Cu1 In1 Sn2 [P4/mmm], neutral copper monovacancy (VCu), calculated in a cell of 32 atoms by DFT-LDA -> D(E) averaged from about 0.4 eV below to about 0.4 eV above EF 0.408 states/eV per atom
La2CuSn4 [Pm] by r2SCAN meta-GGA -> D(E) averaged from about 0.4 eV below to about 0.4 eV above EF 0.308 states/eV per atom
Al5 As3 In1 N3 [Cm], substitutional germanium on the arsenic site (GeAs) (site 2 of 3), on 1 of 9 sublattice sites by GGA-PBEsol -> D(E) averaged from about 0.4 eV below to about 0.4 eV above EF 0.120 states/eV per atom
SrRh6SbAs3 [P-6m2], neutral Sr interstitial, 33-atom cell by GGA-PBEsol -> D(E) averaged from about 0.4 eV below to about 0.4 eV above EF 0.473 states/eV per atom
Ba2 Ga1 Sr1 [P4/mmm], substitutional lanthanum on the barium site (LaBa), on 1 of 16 sublattice sites by r2SCAN meta-GGA -> D(E) averaged from about 0.4 eV below to about 0.4 eV above EF 0.971 states/eV per atom
RhNi2Al3 [P4/mmm] by GGA-PBEsol -> D(E) averaged from about 0.4 eV below to about 0.4 eV above EF 0.417 states/eV per atom
Hf2 S4 Se2 Ta1 [P3m1], substitutional iron on the tantalum site (FeTa), on 1 of 4 sublattice sites by HSE06 hybrid DFT -> D(E) averaged from about 0.4 eV below to about 0.4 eV above EF 0.142 states/eV per atom
RuB [P-6m2], Ag substituting for Ru, 1 in 18 by AM05 -> D(E) averaged from about 0.4 eV below to about 0.4 eV above EF 0.356 states/eV per atom